Crystal	Space group	Case	Method	Remark	Result
Zn3Sn2O7	Cmc2_1	neutral vacancy on the Sn sublattice, 48 atoms per supercell	HISS	doubtful	calculated largest energy gap near the Fermi level 2.103 eV
Ti3N	R-3c	(10-10) surface plane, 4.4-Å-thick slab	LDA	doubtful: it includes the strain energy of another functional's geometry	surface energy σ 2.65 J m⁻²
Ta2VFe3	R-3m	Mn dopant on a vanadium site, 1/4 substitution	r2SCAN	doubtful	substitutional energy 0.20 eV
Sr2In2Bi2As	C2/m	Pb substituting for Bi, 1 in 8	vdW-DF2	-	electronic density of states near the Fermi level (within about 0.4 eV) 0.345 states/eV per atom